Pd2PbBi (Cm), r2SCAN structure, axes c < a < b
functional: r2SCAN + spin-orbit coupling + Boltzmann transport with a constant mean free path
remark: the same calculation in r2SCAN missed its lab check; the mean Hall coefficient's sign depends on the scattering that is assumed
295 K ordinary Hall coeff. (low field, avg. over directions, − for electrons, + for holes): -0.362 ×10⁻¹⁰ m³/C

maslovite (PtBiTe), r²SCAN geometry
functional: LAK + Boltzmann transport with a constant relaxation time
remark: the same calculation in r2SCAN missed its lab check on Hall coefficients for a constant mean free path; without dispersion, so weakly bound layers or chains may lie too far apart; the mean Hall coefficient's sign depends on the scattering that is assumed
ordinary R_H (295 K, B → 0): -2.71 ×10⁻¹⁰ m³/C

Ni2LaGe2 (I4/mmm), r²SCAN geometry
functional: r2SCAN + spin-orbit coupling + Boltzmann transport with a constant mean free path
remark: the same calculation in r2SCAN missed its lab check
ordinary Hall coefficient R_0 at 295 K in a weak field parallel to a (negative for electron-like carriers): 2.27 ×10⁻¹⁰ m³/C
low-field ordinary R_H (295 K, H ∥ c): -0.355 ×10⁻¹⁰ m³/C
295 K ordinary Hall coeff. (low field, avg. over directions, − for electrons, + for holes): 1.40 ×10⁻¹⁰ m³/C

CsCl-type ZnLu
functional: PBEsol + Boltzmann transport with electron-phonon scattering
remark: the same calculation in r2SCAN missed its lab check on Hall coefficients for a constant mean free path; may not be converged
ordinary R_H (295 K, B → 0): -0.164 ×10⁻¹⁰ m³/C
phonon-limited μ_H(295 K): 0.60 cm² V⁻¹ s⁻¹

LiSrGe2 (Pnma), r2SCAN structure, axes b < a < c
functional: r2SCAN + Boltzmann transport with a constant mean free path
remark: this method missed its lab check; a component's sign depends on the scattering that is assumed; so anisotropic that a polycrystal's value can lie far from the mean
ordinary Hall coefficient R_0 at 295 K in a weak field parallel to a (negative for electron-like carriers): -5.90 ×10⁻¹⁰ m³/C
ordinary low-field Hall coefficient R_H for B ∥ b at 295 K (negative for electrons): -7.37 ×10⁻¹⁰ m³/C
low-field ordinary R_H (295 K, H ∥ c): -0.743 ×10⁻¹⁰ m³/C
295 K ordinary Hall coeff. (low field, avg. over directions, − for electrons, + for holes): -4.67 ×10⁻¹⁰ m³/C

Ag2LaSi2 (I4/mmm), r²SCAN geometry
functional: PBEsol + Boltzmann transport with a constant mean free path
remark: the same calculation in r2SCAN missed its lab check
ordinary Hall coefficient R_0 at 295 K in a weak field parallel to a (negative for electron-like carriers): 5.22 ×10⁻¹⁰ m³/C
low-field ordinary R_H (295 K, H ∥ c): 3.06 ×10⁻¹⁰ m³/C
295 K ordinary Hall coeff. (low field, avg. over directions, − for electrons, + for holes): 4.50 ×10⁻¹⁰ m³/C

WC-type zirconium monotelluride, r²SCAN geometry
functional: r2SCAN + spin-orbit coupling + Boltzmann transport with a constant relaxation time
remark: the same calculation in r2SCAN missed its lab check on Hall coefficients for a constant mean free path; its Fermi surface is small, so slight doping could change this greatly; a component's sign depends on the scattering that is assumed
ordinary Hall coefficient R_0 at 295 K in a weak field parallel to a (negative for electron-like carriers): 473 ×10⁻¹⁰ m³/C
low-field ordinary R_H (295 K, H ∥ c): 238 ×10⁻¹⁰ m³/C
295 K ordinary Hall coeff. (low field, avg. over directions, − for electrons, + for holes): 395 ×10⁻¹⁰ m³/C

Hf2Si (I4/mcm), r2SCAN structure
functional: HSE06 + Boltzmann transport with a constant mean free path
remark: the same calculation in r2SCAN missed its lab check; a component's sign depends on the scattering that is assumed; so anisotropic that a polycrystal's value can lie far from the mean
ordinary Hall coefficient R_0 at 295 K in a weak field parallel to a (negative for electron-like carriers): -2.22 ×10⁻¹⁰ m³/C
low-field ordinary R_H (295 K, H ∥ c): 18.9 ×10⁻¹⁰ m³/C
295 K ordinary Hall coeff. (low field, avg. over directions, − for electrons, + for holes): 4.81 ×10⁻¹⁰ m³/C